Simulation summary

Ni<sub>12</sub>Cr<sub>3</sub>Ti (space group P4/mmm) | r2SCAN | volume per atom: 11 Å³ per atom
C<sub>22</sub>H<sub>34</sub>CoN<sub>2</sub>O<sub>20</sub>Zn (space group P-1) | r2SCAN+U+rVV10 | volume per atom: 9 Å³ per atom
La6GeAs5 (space group C2/m) | r2SCAN+rVV10 | volume per atom: 30 Å³ per atom
CoCeOSe<sub>2</sub> (space group C2/m) | r2SCAN | volume per atom: 18 Å³ per atom
Co<sub>3</sub>Hf<sub>2</sub>Mg (space group P4/mmm) | r2SCAN | volume per atom: 15 Å³ per atom
BaAu6Zn12 (space group R-3m) | r2SCAN | volume per atom: 18 Å³ per atom
AlGa<sub>3</sub>Ir<sub>2</sub>Sc<sub>2</sub> (space group Cm) | r2SCAN | volume per atom: 17 Å³ per atom
Cs2USBr5 (space group I4mm) | r2SCAN+U | volume per atom: 38 Å³ per atom